First-principles data

r²SCAN predicts that Zn substituting for Ni in V3Co2NiSi3 (P3m1) (1 in 4) has a density of states within about 0.4 eV of the Fermi level of 0.377 states/eV per atom, a spin polarisation near the Fermi level of 43.75 %, a net spin moment of the cell of 6.038 μB and a largest spin moment on one atom of 1.326 μB.